DFT results

According to r²SCAN+rVV10, a-Te-Ge-Si-Se (29 at.% Ge, 21 at.% Si and 8 at.% Se, balance Te) (remark: a learned potential made the glass; this method failed its lab check; its conductivities tend to be low) has a thermal conductivity at 300 K from Allen-Feldman theory of 0.141 W m⁻¹ K⁻¹ and an α(300 K) of 0.113 mm²/s.
According to r²SCAN+rVV10, a-Te-As-Se-Ge (28 at.% As, 24 at.% Se and 8 at.% Ge, balance Te) (remark: a learned potential made the glass; this method failed its lab check; its conductivities tend to be low) has a thermal conductivity at 300 K from Allen-Feldman theory of 0.129 W m⁻¹ K⁻¹ and an α(300 K) of 0.104 mm²/s.
At the r²SCAN+rVV10 level, amorphous zinc gallium indium zirconium oxide (Zn₀.₃Ga₀.₂₉In₀.₂₂Zr₀.₁₉O₁.₄₄₅) (remark: a learned potential made the glass; this method failed its lab check; its conductivities tend to be low) shows a thermal conductivity at 300 K from Allen-Feldman theory of 0.838 W m⁻¹ K⁻¹ and an α(300 K) of 0.331 mm²/s.
At the r²SCAN+rVV10 level, a-Te-Se-Ge (23 at.% Se and 22 at.% Ge, balance Te) (remark: a learned potential made the glass; this method failed its lab check; its conductivities tend to be low) shows a thermal conductivity at 300 K from Allen-Feldman theory of 0.125 W m⁻¹ K⁻¹ and an α(300 K) of 0.106 mm²/s.
According to r²SCAN+rVV10, a-Hf₃₅.₂Al₃.₉O₃₀.₅N₃₀.₅ (remark: a learned potential made the glass; this method failed its lab check; its conductivities tend to be low) has a thermal conductivity at 300 K from Allen-Feldman theory of 0.793 W m⁻¹ K⁻¹ and an α(300 K) of 0.327 mm²/s.
According to r²SCAN+rVV10, amorphous silicon boron aluminum oxide (Si₀.₅₅B₀.₂₃Al₀.₂₂O₁.₇₇₅) (remark: a learned potential made the glass; the cells have voids; this method failed its lab check; its conductivities tend to be low) has a thermal conductivity at 300 K from Allen-Feldman theory of 0.820 W m⁻¹ K⁻¹ and an α(300 K) of 0.481 mm²/s.
According to r²SCAN+rVV10, amorphous B60N30C10 at 2.279 g/cm³ (remark: a learned potential made the glass; this method failed its lab check; its conductivities tend to be low) has a thermal conductivity at 300 K from Allen-Feldman theory of 1.57 W m⁻¹ K⁻¹ and an α(300 K) of 0.735 mm²/s.
At the r²SCAN+rVV10 level, amorphous Sb29Ge20Si20Te31 (remark: a learned potential made the glass; this method failed its lab check; its conductivities tend to be low) shows a thermal conductivity at 300 K from Allen-Feldman theory of 0.146 W m⁻¹ K⁻¹ and an α(300 K) of 0.115 mm²/s.
At the r²SCAN+rVV10 level, an amorphous solid of 15.0% Ga, 25.0% Ge, 60.0% Se by atoms (remark: a learned potential made the glass; this method failed its lab check; its conductivities tend to be low) shows a thermal conductivity at 300 K from Allen-Feldman theory of 0.191 W m⁻¹ K⁻¹ and an α(300 K) of 0.134 mm²/s.
At the r²SCAN+rVV10 level, a-Hf₃₃.₆Sc₃.₃O₄₄.₈N₁₈.₃ (remark: a learned potential made the glass; this method failed its lab check; its conductivities tend to be low) shows a thermal conductivity at 300 K from Allen-Feldman theory of 0.828 W m⁻¹ K⁻¹ and an α(300 K) of 0.333 mm²/s.
According to r²SCAN+rVV10, amorphous silicon aluminum yttrium oxide (Si₀.₅₂Al₀.₃Y₀.₁₈O₁.₇₆) (remark: a learned potential made the glass; this method failed its lab check; its conductivities tend to be low) has a thermal conductivity at 300 K from Allen-Feldman theory of 0.905 W m⁻¹ K⁻¹ and an α(300 K) of 0.436 mm²/s.
At the r²SCAN+rVV10 level, amorphous zirconium magnesium oxide (Zr₀.₅₇Mg₀.₄₃O₁.₅₇) (remark: a learned potential made the glass; this method failed its lab check; its conductivities tend to be low) shows a thermal conductivity at 300 K from Allen-Feldman theory of 1.06 W m⁻¹ K⁻¹ and an α(300 K) of 0.419 mm²/s.
According to r²SCAN+rVV10, a-S-Ge-Se (31 at.% Ge and 19 at.% Se, balance S) (remark: a learned potential made the glass; this method failed its lab check; its conductivities tend to be low) has a thermal conductivity at 300 K from Allen-Feldman theory of 0.183 W m⁻¹ K⁻¹ and an α(300 K) of 0.145 mm²/s.
According to r²SCAN+rVV10, amorphous titanium gallium lanthanum hafnium oxide (Ti₀.₆₅Ga₀.₁₃La₀.₁₂Hf₀.₁O₁.₈₇₅) (remark: a learned potential made the glass; this method failed its lab check; its conductivities tend to be low) has a thermal conductivity at 300 K from Allen-Feldman theory of 1.01 W m⁻¹ K⁻¹ and an α(300 K) of 0.389 mm²/s.
According to r²SCAN+rVV10, amorphous zinc gallium tungsten oxide (Zn₀.₅₈Ga₀.₂₂W₀.₂O₁.₅₁) (remark: a learned potential made the glass; this method failed its lab check; its conductivities tend to be low) has a thermal conductivity at 300 K from Allen-Feldman theory of 0.607 W m⁻¹ K⁻¹ and an α(300 K) of 0.252 mm²/s.
At the r²SCAN+rVV10 level, amorphous 29.9Al2O3·50.7ZnO·19.4In2O3 (remark: a learned potential made the glass; this method failed its lab check; its conductivities tend to be low) shows a thermal conductivity at 300 K from Allen-Feldman theory of 0.825 W m⁻¹ K⁻¹ and an α(300 K) of 0.325 mm²/s.
According to r²SCAN+rVV10, a-ITZO (Sn:Zn:In = 47:40:13) (remark: a learned potential made the glass; this method failed its lab check; its conductivities tend to be low) has a thermal conductivity at 300 K from Allen-Feldman theory of 0.788 W m⁻¹ K⁻¹ and an α(300 K) of 0.310 mm²/s.
According to r²SCAN+rVV10, a-IGTO (In:Ga:Sn = 48:32:20) (remark: a learned potential made the glass; this method failed its lab check; its conductivities tend to be low) has a thermal conductivity at 300 K from Allen-Feldman theory of 0.795 W m⁻¹ K⁻¹ and an α(300 K) of 0.315 mm²/s.
At the r²SCAN+rVV10 level, a-C:H (27 at.% H, density 2.692 g/cm³) (remark: a learned potential made the glass; the glass is under strong stress; this method failed its lab check; its conductivities tend to be low) shows a thermal conductivity at 300 K from Allen-Feldman theory of 1.88 W m⁻¹ K⁻¹ and an α(300 K) of 0.969 mm²/s.
According to r²SCAN+rVV10, a-Si₂₃.₉La₁₄O₄₈.₄N₁₃.₇ (remark: a learned potential made the glass; this method failed its lab check; its conductivities tend to be low) has a thermal conductivity at 300 K from Allen-Feldman theory of 0.680 W m⁻¹ K⁻¹ and an α(300 K) of 0.339 mm²/s.
At the r²SCAN+rVV10 level, amorphous hafnium aluminum lanthanum oxide (Hf₀.₆₂Al₀.₂₇La₀.₁₁O₁.₈₁) (remark: a learned potential made the glass; this method failed its lab check; its conductivities tend to be low) shows a thermal conductivity at 300 K from Allen-Feldman theory of 0.813 W m⁻¹ K⁻¹ and an α(300 K) of 0.331 mm²/s.
According to r²SCAN+rVV10, a-Te-Sb-Se (20 at.% Sb and 14 at.% Se, balance Te) (remark: a learned potential made the glass; this method failed its lab check; its conductivities tend to be low) has a thermal conductivity at 300 K from Allen-Feldman theory of 0.152 W m⁻¹ K⁻¹ and an α(300 K) of 0.131 mm²/s.
According to r²SCAN+rVV10, a-(Al₀.₈₂Y₀.₁₈)₂O₃ (remark: a learned potential made the glass; this method failed its lab check; its conductivities tend to be low) has a thermal conductivity at 300 K from Allen-Feldman theory of 1.23 W m⁻¹ K⁻¹ and an α(300 K) of 0.511 mm²/s.
At the r²SCAN+rVV10 level, amorphous scandium tantalum oxide (Sc₀.₅Ta₀.₅O₂) (remark: a learned potential made the glass; this method failed its lab check; its conductivities tend to be low) shows a thermal conductivity at 300 K from Allen-Feldman theory of 0.904 W m⁻¹ K⁻¹ and an α(300 K) of 0.358 mm²/s.
At the r²SCAN+rVV10 level, a-Hf₂₂.₁Zr₁₅.₃O₃₈.₂N₂₄.₄ (remark: a learned potential made the glass; this method failed its lab check; its conductivities tend to be low) shows a thermal conductivity at 300 K from Allen-Feldman theory of 0.839 W m⁻¹ K⁻¹ and an α(300 K) of 0.347 mm²/s.
At the r²SCAN+rVV10 level, amorphous silicon magnesium aluminum oxide (Si₀.₆₁Mg₀.₂₈Al₀.₁₁O₁.₆₆₅) (remark: a learned potential made the glass; this method failed its lab check; its conductivities tend to be low) shows a thermal conductivity at 300 K from Allen-Feldman theory of 0.991 W m⁻¹ K⁻¹ and an α(300 K) of 0.488 mm²/s.
According to r²SCAN+rVV10, amorphous Si44N32C24 at 2.489 g/cm³ (remark: a learned potential made the glass; this method failed its lab check; its conductivities tend to be low) has a thermal conductivity at 300 K from Allen-Feldman theory of 1.14 W m⁻¹ K⁻¹ and an α(300 K) of 0.609 mm²/s.
According to r²SCAN+rVV10, amorphous Hf54Al46 oxynitride with 50% N (remark: a learned potential made the glass; this method failed its lab check; its conductivities tend to be low) has a thermal conductivity at 300 K from Allen-Feldman theory of 0.791 W m⁻¹ K⁻¹ and an α(300 K) of 0.330 mm²/s.
At the r²SCAN+rVV10 level, amorphous zirconium hafnium tantalum titanium oxide (Zr₀.₃₁Hf₀.₂₈Ta₀.₂₃Ti₀.₁₈O₂.₁₁₅) (remark: a learned potential made the glass; this method failed its lab check; its conductivities tend to be low) shows a thermal conductivity at 300 K from Allen-Feldman theory of 0.865 W m⁻¹ K⁻¹ and an α(300 K) of 0.351 mm²/s.
At the r²SCAN+rVV10 level, a-SiB₁.₅ (density 2.282 g/cm³) (remark: a learned potential made the glass; this method failed its lab check; its conductivities tend to be low) shows a thermal conductivity at 300 K from Allen-Feldman theory of 0.803 W m⁻¹ K⁻¹ and an α(300 K) of 0.388 mm²/s.
At the r²SCAN+rVV10 level, amorphous Ga17Te50S33 (remark: a learned potential made the glass; the alloy has partly unmixed; this method failed its lab check; its conductivities tend to be low) shows a thermal conductivity at 300 K from Allen-Feldman theory of 0.151 W m⁻¹ K⁻¹ and an α(300 K) of 0.117 mm²/s.
According to r²SCAN+rVV10, amorphous zinc indium gallium tin oxide (Zn₀.₆₂In₀.₂Ga₀.₁₃Sn₀.₀₅O₁.₂₁₅) (remark: a learned potential made the glass; this method failed its lab check; its conductivities tend to be low) has a thermal conductivity at 300 K from Allen-Feldman theory of 0.780 W m⁻¹ K⁻¹ and an α(300 K) of 0.294 mm²/s.